Simulation summary

formula & symmetry & case & functional & remark & result \\
\hline
Pt2GeO6 & C2/m & - & r2SCAN+rVV10 & - & constant-volume specific heat capacity at 298 K 0.278 J g⁻¹ K⁻¹ \\
pseudowollastonite-type SrGeO3 & C2/c & - & r²SCAN & without LO-TO splitting & highest Γ-point phonon frequency 895 cm-1 \\
CaWO4 & P2/c & - & r²SCAN & - & mean force-constant self-term for Ca 130 N/m; mean force-constant self-term for W 791 N/m; mean force-constant self-term for O 258 N/m \\
TlTbTe2 & R-3m & hole carriers & r2SCAN with spin–orbit coupling & The undoped crystal's own electrons and holes change the coefficient by 10 μV/K or more up to 10¹⁸ per cm³ at 900 K, and the second set's often at heavier doping and lower temperature too. Those values hang on the gap, and on giving electrons and holes the same relaxation time. r2SCAN usually makes a gap too narrow. In the DFT code and without spin-orbit coupling, HSE06 gives these bands a gap of 0.94 eV & thermopower at 900 K for a doping level of 1e+18 cm⁻³ 215 μV/K; thermopower at 900 K for a doping level of 1e+19 cm⁻³ 240 μV/K; thermopower at 900 K for a doping level of 1e+20 cm⁻³ 100 μV/K \\
ScNiGa2 & Cmcm & - & r²SCAN & without LO-TO splitting & highest Γ-point phonon frequency 261 cm-1 \\
YAlSe3 & Pm & - & r2SCAN and r2SCAN+rVV10 & signs depend on the cell's orientation & electronic contribution to the electro-optic coefficient r11 -0.15 pm/V; electronic contribution to the electro-optic coefficient r31 0.32 pm/V; electronic contribution to the electro-optic coefficient r21 -0.02 pm/V; electronic contribution to the electro-optic coefficient r13 0.52 pm/V; electronic contribution to the electro-optic coefficient r51 0.46 pm/V; electronic contribution to the electro-optic coefficient r33 -0.90 pm/V \\
SrAl2O4 & P63 & - & r²SCAN & - & largest thickness-shear coupling k² 0.1 %; largest effective e31 of a substrate-clamped film 0.10 C m⁻²; energy harvesting figure of merit in the optimum orientation 0.1 GPa \\
Ba3WO6 & Fm-3m & Ba 3d XPS peak, reference: barium, in space group 229 & r²SCAN & - & EB measured from E_VBM 778.59 eV; core-level shift -1.91 eV; initial-state shift -3.75 eV; BE shift due to core-hole screening 1.84 eV \\
Ba3Ag2S4 & C2/m & - & r2SCAN and r2SCAN+rVV10 & - & ωLO,max 270 cm-1 \\
MgHfN2 & Pnma & electron transport & HSE06 with spin–orbit coupling & - & thermopower at 300 K for a doping level of 1e+18 cm⁻³ -484 μV/K; thermopower at 300 K for a doping level of 1e+19 cm⁻³ -288 μV/K; thermopower at 300 K for a doping level of 1e+20 cm⁻³ -115 μV/K; thermopower at 300 K for a doping level of 1e+21 cm⁻³ -30 μV/K \\
As2S3O12 & P2_1/c & - & r2SCAN and r2SCAN+rVV10 & - & ωLO,max 1397 cm-1 \\
Gd6IrO12 & R-3 & at T = 300 K & r²SCAN & - & cubic force at classical thermal amplitudes (% of harmonic) 14; percent 4-phonon contribution to τ⁻¹ of heat-carrying phonons 6; percent of lattice heat conduction due to interband phonon tunneling 8 \\